{"compound": "zincite (zinc oxide)", "system": "Ag at the Zn position (Ag_Zn), total magnetic moment 1 μB for q = 0 and 0 μB for q = -1", "method": "HISS + one-dimensional multiphonon theory with HSE06 coupling", "remark": "from an extrapolated curve; near or past the s-wave limit, so it only shows fast capture; depends on where the coupling is taken; such values missed their lab check badly, and real capture can be far faster", "direct multiphonon hole capture cross-section at 300 K, charge state -1 [cm²]": 1.4e-14}
{"compound": "formation of CH3* and NH2* from CH3NH2* on the Mo/N-terminated (001) facet of β-phase Mo2N", "method": "r2SCAN+rVV10//rev-vdW-DF2", "remark": "the same calculation in rev-vdW-DF2 missed its lab check", "intrinsic activation energy of the surface step, from the adsorbed reactant [eV]": 2.25, "transition-state energy relative to the gas-phase reactant [eV]": 0.68}
{"compound": "the reaction AlI2* → AlI* + I* on Al/Ni-terminated NiAl(110)", "method": "optB88-vdW//rev-vdW-DF2", "remark": "the same calculation in rev-vdW-DF2 missed its lab check", "intrinsic activation energy of the surface step, from the adsorbed reactant [eV]": 0.12}
{"compound": "wurtzite-structure GaN alloyed with Sc at 33.3% cation-site occupancy, Sc atoms filling entire columns along c", "system": "zero stress, Ga32Sc16N48 supercell, homogeneous polarization switching via the layered hexagonal phase", "method": "PBEsol", "Ps along c (ΔP/2) [μC cm⁻²]": 116.6}
{"compound": "perovskite-type LaScO3", "system": "(001) film coherently strained by +2% in plane, P21/m, pseudocubic frame with a ≤ b, monodomain at 0 K and fixed strain", "method": "LDA", "remark": "not checked against measurements", "orientationally averaged static dielectric constant": 33.8, "static dielectric constant εs normal to the film plane": 28.0, "static k-value in the a direction": 35.9, "static permittivity in the b direction": 37.4, "static relative permittivity along the c axis": 28.0}
{"compound": "monoclinic P21/c Hf0.5Zr0.5O2 with 12.5% cation-site B doping and 3.12% of O sites vacant for charge compensation", "system": "zero stress, one Hf14Zr14B4O62 special quasirandom structure (SQS)", "method": "LDA", "remark": "not checked against measurements", "relative energy with respect to the ferroelectric Pca2_1 phase [meV per formula unit]": -54.7}
{"compound": "gas-phase reaction WF2(OH)4 → WF(OH)4 + F", "method": "PBE0-D3(BJ)", "bond dissociation energy at 298 K (as an enthalpy) [kJ mol⁻¹]": 441.0, "reaction entropy at 298 K and 1 bar [J/(mol K)]": 130}
{"compound": "CH3C(CH3)N(ads) → CH3C(CH2)N(ads) + H(ads) on the Ni(111) surface", "method": "harmonic transition-state theory on RPBE//rev-vdW-DF2", "log₁₀ of the forward rate constant kf (s⁻¹) at 200 °C": 2.4, "log₁₀ of the forward rate constant kf (s⁻¹) at 300 °C": 4.2, "log₁₀ of the forward rate constant kf (s⁻¹) at 400 °C": 5.4, "log10 of the reverse rate coefficient in s⁻¹ per surface site at 300 °C, for unit coverages of the reacting species": 7.3}
{"compound": "rock-salt ZrN", "space_group": "Fm-3m", "system": "S migration by the vacancy mechanism, path: the lowest for long-range travel, on N's site, paired with a vacancy of N", "method": "r2SCAN", "remark": "a rival form or path lies close; not checked against measurements", "ΔP_min, lowest principal value of the transition-state elastic dipole tensor less the orientational average of the ground-state one (P > 0 for expansion) [eV]": -14.9, "intermediate principal component of the activation elastic dipole, saddle point minus orientation-averaged ground state (positive if it expands the crystal) [eV]": 4.3, "max. principal value of the migration dipole tensor, transition state minus orientational average of the ground state (> 0 for expansion) [eV]": 29.5}
{"compound": "a-In–Ga–Zn–O with cation ratio In:Ga:Zn = 1:1:4", "system": "Zn atom (neighbours O at 1.97, 1.98 and 2.02 Å; H at 1.63 Å; nearest metal Zn at 2.63 Å; 1.63 Å from the defect) at an O vacancy holding two H (charge 0; as two H on metals; the missing O was bonded to 1 In and 3 Zn; nearest metals Zn at 1.9 Å, Zn at 2.1 Å, Zn at 2.3 Å, In at 2.6 Å and Zn at 3.1 Å)", "method": "HSE06 ΔSCF on r2SCAN geometries", "remark": "not checked against measurements; a learned potential made the glass", "Zn 2p chemical shift in binding energy, referenced to the average of all Zn sites in the defect-free film [eV]": 0.30}
{"compound": "cobalt disilicide", "space_group": "Fm-3m", "system": "freestanding NW (wire axis ∥ [110], D = 1.01 nm), 24-atom Co8Si16 repeat unit", "method": "r2SCAN", "remark": "magnetic here, unlike the bulk, perhaps spuriously; another spin state competes", "electronic density of states at the Fermi energy, N(EF) [states/(eV atom)]": 0.343}
{"compound": "c-silicon", "system": "Ni interstitial defect (Ni_i), charge 0, atom: Si with 1 Ni at 2.29 Å and 4 Si at 2.34 to 2.42 Å, 2.3 Å from the defect", "method": "HSE06 ΔSCF on r2SCAN geometries", "remark": "such values missed their lab check; one k-point can split like atoms by about 0.3 eV; the frozen core may make Si's shifts 10 to 20% too large", "Si 2p binding energy shift with respect to the pristine bulk [eV]": 0.03}
{"compound": "gas-phase electron-impact dissociative ionization e + HfHF3 → HfF3⁺ + H + 2e", "method": "PBE0-D3(BJ)//ωB97X-D3(BJ)", "remark": "not checked against measurements", "thermodynamic threshold (T = 0 K) [eV]": 11.31}
{"compound": "bare Mo(110)", "system": "reaction C6H6N* + H2O → aniline + OH* at a full inhibitor layer of aniline (bound by aniline → C6H6N* + ½ H2; 2.6 per nm²), 1.54 nm² cell", "method": "r2SCAN+rVV10", "dTS(H–N) of the bond formed in the reaction [Å]": 1.43, "dTS(O–H) of the bond cleaved in the reaction [Å]": 1.07, "shorter of the two scissile nitrogen–molybdenum bond distances at the transition state [Å]": 2.29, "nitrogen–molybdenum distance in the transition state for the longer of the two such bonds broken in the reaction [Å]": 3.22, "C-Mo interatomic distance at the TS geometry (min. of 9 bonds broken in the reaction) [Å]": 2.20, "longest carbon–molybdenum distance in the transition state among the 9 such bonds broken in the reaction [Å]": 3.47}
{"compound": "4H-silicon carbide", "system": "B interstitial defect (B_i), 4H host, defect charge +1", "method": "PBEsol", "remark": "from a small supercell, whose images affect the defect strongly", "on-site force constant of B along the softest direction [eV/Å²]": 9.1, "B self-force constant in the principal direction of intermediate stiffness [eV/Å²]": 13.4, "largest eigenvalue of the on-site force-constant matrix of B [eV/Å²]": 13.4}
{"compound": "aqueous equilibrium [In(H2O)6]³⁺ + C6H6NO6³⁻ ⇌ [In(C6H6NO6)(H2O)3] + 3 H2O", "system": "ligand, in any protonation state: nitrilotriacetate", "method": "LC-ωPBE-D3(BJ)/SMD//B3LYP-D4 with no outer waters", "remark": "the same calculation in ωB97M-V/SMD missed its lab check; the method's mean absolute error on like measurements is 8.8 log units", "log10 of the stability constant at 25 °C": 44.5}
{"compound": "missing nitrogen atom near the interface of Al0.25Ga0.75N coherently grown on GaN(0001)", "system": "1.6 Å into the GaN from interface 1 (Ga-face (0001) GaN against Al0.25Ga0.75N), site bonded to 4 Ga", "method": "HSE06", "remark": "one site in one model; a metastable level; this method missed its lab check", "vertical charge transition level above the GaN VBM (charge +2 → +1) [eV]": 1.35, "ionic relaxation energy in charge state +1 after a vertical transition from charge state +2 [eV]": 0.94, "vertical charge transition level above the GaN VBM (charge +1 → +2) [eV]": -0.24, "ionic relaxation energy in charge state +2 after a vertical transition from charge state +1 [eV]": 0.65, "ΔQ = (Σ mi ΔR_i²)^½ between charge states +2 and +1 [amu^½ Å]": 3.6}
{"compound": "gas-phase dissociation ZnMe(CH2Ph)⁺ → Zn(CH2Ph)⁺ + CH3", "method": "ωB97M-V//ωB97X-D3(BJ)", "remark": "not checked against measurements", "dissociation energy at 0 K [eV]": 2.31}
{"compound": "gas-phase dissociation GaH2(SMe) → GaH(SMe) + H", "method": "r2SCAN-D4//ωB97X-D3(BJ)", "remark": "not checked against measurements", "bond strength (BDE, 0 K) [eV]": 3.26}
{"compound": "amorphous ternary oxide containing indium and zinc in a mole ratio of 1 to 3", "system": "In atom (bonded to 4 O; to 5 O without the defect; 2.62 Å from the defect) at an O vacancy (charge +2; the missing O was bonded to 1 In and 3 Zn; nearest metals Zn at 1.9 Å, In at 2.6 Å, Zn at 2.7 Å, Zn at 2.7 Å and Zn at 3.1 Å)", "method": "HSE06 on r2SCAN geometries", "remark": "such values missed their lab check, which had only other elements; a learned potential made the glass", "C_Q (e²qQ/h) of ¹¹⁵In [MHz]": 265}
{"compound": "Si3N4 in the amorphous state", "system": "reaction Si-N + HF → Si-F + H-N of one molecule with one Si-N bond, one bond chosen for a low-lying TS, d(Si–N) = 1.66 Å, ∠Si–N–Si = 113° and 121° from this bond, 4 N on the attacked Si, 3 Si on the leaving N", "method": "rev-vdW-DF2 on r2SCAN+rVV10 geometries", "remark": "the same calculation in r2SCAN+rVV10 missed its lab check on reaction energies; a learned potential made the glass; the attacked bond doesn't fully break", "energy of the product minus that of the free molecule plus the empty glass [eV]": -1.56}
{"compound": "isolated neutral B–La diatomic system", "system": "lowest state found, referenced to the free atoms", "method": "scalar-relativistic MP2", "remark": "not checked against measurements", "interatomic potential energy U(r) at r = 1.1 Å [eV]": 34.85, "interatomic potential energy U(r) at r = 1.2 Å [eV]": 21.26, "interatomic potential energy U(r) at r = 1.3 Å [eV]": 12.64, "interatomic potential energy U(r) at r = 1.4 Å [eV]": 7.190, "interatomic potential energy U(r) at r = 1.5 Å [eV]": 3.618, "interatomic potential energy U(r) at r = 1.6 Å [eV]": 1.177}
{"compound": "the gas-phase reaction InBr → In + Br", "method": "r2SCAN-D4//PBE0-D3(BJ)", "remark": "not checked against measurements; spin-orbit coupling is treated only roughly", "bond dissociation energy at 298 K (as an enthalpy) [kJ mol⁻¹]": 379.5}
{"compound": "bixbyite indium oxide", "system": "F-F pair (F_O–F_i), charge 0, atom: F with 3 In at 2.16 to 2.37 Å, 1 F at 2.38 Å and 4 O at 2.45 to 2.70 Å, part of the defect", "method": "PBEsol ΔSCF on r2SCAN geometries", "remark": "such values missed their lab check, which had only other elements", "F 1s core-level binding energy shift relative to substitutional F on the O site in charge state +1 [eV]": -1.52}
{"compound": "hydroxylated m-HfO2(-111) surface (OH coverage: 2.3 nm⁻² terminal, 2.3 nm⁻² bridging)", "system": "band of the umbrella of CH3 bonded to N (2 modes per cell) at the reacting site after the step O-H* + SiMe2(NMe2)2 → O-SiMe2(NMe2)* + HNMe2, supercell cross-section 1.3 nm²", "method": "PBEsol", "remark": "such values missed their lab check in r2SCAN+rVV10; the product may have lower forms", "harmonic vibrational frequency (intensity-weighted average) [1/cm]": 1380}
{"compound": "the gas-phase reaction Ru(cymene)(chd) → Ru(cyclo[C(CH3)CHCHC(CHCH3)CHCH])(chd) + CH3", "system": "chd: 1,3-cyclohexadiene, cymene: p-cymene", "method": "optB88-vdW//PBE0-D3(BJ)", "remark": "not checked against measurements", "molar enthalpy of reaction at 298 K [kJ mol⁻¹]": 301.6}
{"compound": "asymmetric 61.9° grain boundary (1 -5 5)/(-7 -1 1) (Σ17) in fcc Rh", "method": "PBEsol", "remark": "not checked against measurements", "grain boundary energy [J m-2]": 1.17}
{"compound": "α-cristobalite SiO2(101) with 4.9 Si-H per nm²", "system": "surface O atom (bonded to 2 Si; 1.5 Å below the surface's top heavy atom; one of 4 alike)", "method": "PBEsol ΔSCF on r2SCAN+rVV10 geometries", "remark": "its lab check passed, but had no case like this", "EB(O 1s) (E_vac = 0, calibrated to one experimental line) [eV]": 537.71}
{"compound": "zinc-blende boron phosphide", "space_group": "F-43m", "system": "Cr at the B position (Cr_B), charge state +1, 2 unpaired electrons, free-carrier scattering neglected, defect concentration 1 × 10²⁰ cm⁻³", "method": "HSE06 (partly with r2SCAN force constants) + T-matrix and Boltzmann transport", "remark": "the same calculation in r2SCAN missed its lab check on dopants that give free carriers; leaves out scattering by the defect's spin or reorientation; from a small supercell, whose images affect the defect strongly", "lattice contribution to thermal conductivity at 300 K including boundary scattering with Lb = 20 nm [W/m-K]": 26.1, "lattice contribution to thermal conductivity at 300 K including boundary scattering with Lb = 100 nm [W/m-K]": 54.9, "lattice contribution to thermal conductivity at 300 K including boundary scattering with Lb = 1000 nm [W/m-K]": 87.7}
{"compound": "indium phosphide", "space_group": "F-43m", "system": "Sc replacing In at the coherent twin interface with (111) twin plane, rotational twin, 0 charge state, energy at its bulk site set to zero", "method": "PBEsol on rescaled r2SCAN geometries (VASP)", "remark": "not checked against measurements", "relative defect energy ΔE at a hexagonal (h) site 1.3 Å from the fault mid-plane towards the anion-polar face [eV]": -0.036, "site energy ΔE in a cubic stacking environment, 2.1 Å from the centre of the planar defect towards the cation-terminated face [eV]": -0.023}
{"compound": "TiBe", "space_group": "Pm-3m", "system": "r2SCAN-relaxed structure", "method": "LAK + Boltzmann transport with a constant mean free path", "remark": "not checked against measurements", "orbital MR (B ⊥ I, Bλ = 100 T nm, three-axis average) [%]": 1.5, "orbital MR (B ⊥ I, Bλ = 1000 T nm, three-axis average) [%]": 77, "three-axis-averaged longitudinal orbital magnetoresistance at Bλ = 100 T·nm [%]": 0.85, "three-axis-averaged longitudinal orbital magnetoresistance at Bλ = 1000 T·nm [%]": 22}
{"compound": "an isolated pair of neutral Mg and Sb atoms", "system": "lowest electronic state found, head-on collision, by centre-of-mass energy", "method": "scalar-relativistic Hartree-Fock", "remark": "not checked against measurements", "internuclear separation at closest approach for E = 1 eV [Å]": 2.310, "internuclear separation at closest approach for E = 3 eV [Å]": 2.055, "internuclear separation at closest approach for E = 10 eV [Å]": 1.691, "internuclear separation at closest approach for E = 30 eV [Å]": 1.338, "internuclear separation at closest approach for E = 100 eV [Å]": 1.019, "internuclear separation at closest approach for E = 300 eV [Å]": 0.779}